Calculated properties

NiVO4 [C2/m] | HSE06 | calculated electronic band gap: 1.1 eV
orthorhombic Nd₂GeB₂O₈ [Pbcn, no. 60] | HSE06 (remark: 4f levels left out) | calculated electronic band gap: 6.6 eV
Rb4NaPa3Se8 [R-3m] | r2SCAN+rVV10 | calculated electronic band gap: 0.3 eV
orthorhombic GeSbSe [Pnna, no. 52] | HSE06 | calculated electronic band gap: 1.7 eV